DFT results

Ga3AlPAs3 (Pmm2) by DFT-HSE06 → energy of formation -0.52 eV per atom
Rh3Si (P4/mmm) by r²SCAN+SOC → net moment 0.43 μB per atom
HfNbO4 (I-4m2) by DFT-PBEsol → volume 13.4 Å³ per atom
NaLaSn2O6 (R3) by DFT-r2SCAN (remark: doubtful) → lowest optical phonon at the zone centre (negative if imaginary) -30.58 cm⁻¹, mean electronic relative permittivity 4.123, long-wavelength refractive index (mean over directions) 2.031, birefringence (extraordinary less ordinary index) -0.037
NbWMo2Si8 (Pmmm) by r²SCAN+SOC → energy of formation -0.41 eV per atom
Y3PdIn2 (P-3m1) by PET-OMAD-S (machine-learned potential) → lowest optical phonon at the zone centre (negative if imaginary) -26.44 cm⁻¹
NiCo4Pd (P2/m) by optB88-vdW (remark: doubtful: it includes the strain energy of another functional's geometry) → energy of formation 0.05 eV per atom
InAlN2 (R-3m), at 3 GPa by PET-OMat-S (machine-learned potential) → volume 10.5 Å³ per atom
wurtzite beryllium selenide (P6_3mc), +3% shear strain between [1-100] and [11-20] by GW (G0W0@r²SCAN) → calculated smallest direct gap 5.368 eV [experiment: unstrained BeSe (zincblende, F-43m): smallest direct gap 5.5 eV (direct gap at zone centre)]
Ta3Ru (Pm-3n) by rev-vdW-DF2 → energy of formation -0.27 eV per atom
NaCaLaBr6 (P3), -2.25% biaxial strain in the (11-20) plane by SCAN0 → calculated band gap 5.95 eV
ScZrSnN (P-3m1) by DFT-HSE06 → density of states within about 0.2 eV of the Fermi level 0.266 states/eV per atom